First-principles data

hexagonal SnTaS2Te2 [P-6m2, hexagonal] by PBE+D3(BJ) -> calculated density 7.364 g cm⁻³, avg. NN distance rNN 2.883 Å, a-axis lattice constant 3.316 Å, unit-cell edge length c 14.66 Å, ⟨dNN⟩ (Sn site, 6-fold coordination) 3.296 Å
Ba4Se3O [Pm-3m] by GGA-PBEsol -> computed smallest valence-to-conduction band gap at the same k-point 1.281 eV
alpha-WO3 [P4/nmm, tetragonal] by HSE06@PBE -> computed energy band gap 2.20 eV; vs lab value: WO3 (phase not stated): band gap 2.7 eV (indirect, approximate)
hexagonal Al2Co3Ni3 [P-6m2, hexagonal] by DFT-LDA -> total magnetic moment per atom 0.49 Bohr magnetons per atom
cubic BiAuCu2 [F-43m, cubic] by GGA-PBEsol -> lowest optical phonon frequency at Γ (imaginary shown as negative) 55.62 cm⁻¹
triclinic WFe6O12 [P1, triclinic] by r²SCAN -> total magnetic moment per atom 0.00 Bohr magnetons per atom
trigonal BiInAuNi3 [P3m1, trigonal] by LAK -> DOS within ~0.2 eV of EF 0.418 states/eV per atom
rhombohedral K2O6BrCl [R3m, rhombohedral], ε_[1-100] = +3.6%, uniaxial by GGA-PBEsol -> direction-averaged hole mass mh (harmonic mean) 2.348 m₀, strain energy 1.874 meV/atom, stress along the uniaxial loading direction (positive for tension) 0.943 GPa
monoclinic ZnMgLi4SiGeO8 [Pm, monoclinic], P = 6 GPa by PET-OMat-S (machine-learned potential) -> mean atomic volume 10.2 Å3/atom
trigonal HfSiC2 [P3m1, trigonal], ε_biax = -1.5% in the (11-20) plane by GGA-PBE -> lowest optical phonon frequency at Γ (imaginary shown as negative) 25.62 cm⁻¹
monoclinic Al2LiNaO4 [Pc, monoclinic] by GGA-PBE -> direction-averaged hole mass mh (harmonic mean) 2.962 m₀
tetragonal Mn2MgO4 [I41/a, tetragonal] by GGA-PBEsol (remark: not the ground state) -> total magnetic moment per atom 1.14 Bohr magnetons per atom; vs lab value: Mn2MgO4 (phase not stated): saturation moment per atom 0.029 μB (4.2 K, approximate)
tetragonal NiCo5Fe4 [P4/mmm, tetragonal], ε_[100] = -3%, uniaxial by r²SCAN -> total magnetic moment per atom 2.11 Bohr magnetons per atom
Sn3S2Se4, freestanding sheet by DFT-LDA (remark: doubtful) -> IP 6.30 eV
Cd4SeTe3 [Pmm2] by Stillinger-Weber (force field) -> polycrystalline shear modulus in the Voigt-Reuss-Hill approximation 21.93 GPa, aggregate Young's modulus Y (VRH) 56.58 GPa, VRH Poisson's ratio 0.290, polycrystalline P-wave velocity 3.558 km s⁻¹, shear sound speed (polycrystalline) 1.935 km s⁻¹, Debye temperature from elastic constants 201.8 K
rhombohedral InGaN2 [R-3m, rhombohedral] by GGA-PBEsol (remark: doubtful) -> direction-averaged hole mass mh (harmonic mean) 0.588 m₀
AuGaS2 [P-6m2], on the lattice of AuGaSe2 by DFT-LDA -> DOS within ~0.4 eV of EF 0.594 states/eV per atom
monoclinic Pd3YN2I2 [Cc, monoclinic], ε_biax = -1.5% in the (001) plane by vdW-DF-C09 -> DOS within ~0.4 eV of EF 0.420 states/eV per atom
trigonal InGa3P4 [P3m1, trigonal] by r²SCAN -> computed smallest valence-to-conduction band gap at the same k-point 1.256 eV
monoclinic MnNb4C2S4 [P2/m, monoclinic], ε_[100] = +3%, uniaxial by DFT-LDA -> total magnetic moment per atom 0.14 Bohr magnetons per atom
tetragonal AlGaCdSe4 [I-4, tetragonal], with the lattice vectors of ZnGaAlSe4 by PBEsol+D3 -> computed smallest valence-to-conduction band gap at the same k-point 1.696 eV
tetragonal NbVO4 [P-4m2, tetragonal] by DFT-LDA -> DOS within ~0.2 eV of EF 0.441 states/eV per atom, spin polarisation in the vicinity of the Fermi level 82.20 %, highest spin magnetic moment among all atomic sites 1.502 Bohr magnetons
orthorhombic NiPdFe [Imm2, orthorhombic] by EAM (force field) -> mean atomic volume 12.6 Å3/atom
trigonal Zn4S2SeTe [P3m1, trigonal] by PET-OMat-S (machine-learned potential) (remark: without LO-TO splitting) -> maximum zone-center phonon frequency (no LO-TO splitting) 309 cm⁻¹